Crystal	Space group	System	Functional	Remark	Result	experimental value
Ir3Pt19Cu2Si12 (iridium platinum copper silicide)	P-42m	(113) facet	r²SCAN	on the IrPt3 side of (113), next to Ir	DFT-r2SCAN reaction barrier for CH4 dissociation starting from the free molecule and clean surface 0.24 eV; activation barrier Ea for CH4(ads) dissociation calculated with the r2SCAN functional 0.41 eV; transition-state energy ETS for dissociative adsorption of CH4 (r²SCAN) 0.24 eV; energy of dissociatively adsorbed CH4 with adjacent fragments, using the r²SCAN functional -0.15 eV	-
Mn3ZnB4 (manganese zinc boride)	Pmmm	-	PBEsol	-	density ρ 6.80 g/cm3; energy above the convex hull of competing phases 84 meV per atom; density of states at the Fermi level 0.48 per eV per atom	-
Ga11AlO18 (gallium aluminum oxide)	Cm	(100) facet	r²SCAN+rVV10	-	E_surf 0.92 J m⁻²	-
GeO6Sr2Ti	P4/mmm	-	HSE06	-	computed direct gap Eg^dir 3.55 eV; computed band gap with SOC 3.04 eV	-
Bi2MgTe4 (bismuth magnesium telluride)	C2/m	-	r²SCAN+rVV10	-	V/N 33.0 Å³/atom	-
Ra9Sn4O17 (radium tin oxide)	I-4	-	r²SCAN	-	density ρ 8.62 g/cm3; energy above the convex hull of competing phases 18 meV per atom; cohesive energy per atom 4.96 eV per atom	-
WCoB (tungsten cobalt boride)	C2/m	-	r²SCAN	-	density ρ 13.80 g/cm3; cohesive energy per atom 6.61 eV per atom; density of states at the Fermi level 0.272 per eV per atom	WCoB (Pnma): density 13.69 g/cm³
Sr3Pt2O7	Cmc21	elements: metals	r²SCAN	-	lowest energy change on exchanging the positions of two dissimilar atoms 3.82 eV	-
CaFe2O4-type BaLa2O4	-	-	r²SCAN+rVV10	-	V/N 17.6 Å³/atom	-
As6Ga3In3Te4Zn4	P1	-	r²SCAN+rVV10	-	ΔEf -0.42 eV per atom	-
Ca7Al4Ge6 (calcium aluminum germanide)	Amm2	-	r²SCAN	-	ΔEf -0.60 eV per atom	-
In3AlO6 (indium aluminum oxide)	R-3	(11-23) facet	r²SCAN	-	E_surf 1.37 J m⁻²	-
Na3Ga3W2O12 (sodium gallium tungsten oxide)	Ia-3d	-	r²SCAN	-	total magnetic moment per atom 0.00 μB per atom	-
GeN2Sr	I-42d	-	PBEsol	-	G 58 GPa; Young's modulus 149 GPa	-
NaCd3O4 (sodium cadmium oxide)	Cmmm	neutral O vacancy defect (v_{O})	r²SCAN with the RPA's correction	-	O vacancy formation energy with RPA correction -0.22 eV	-
CsO5TeV	P2_1/c	-	r²SCAN+rVV10	-	ΔEf -2.01 eV per atom	-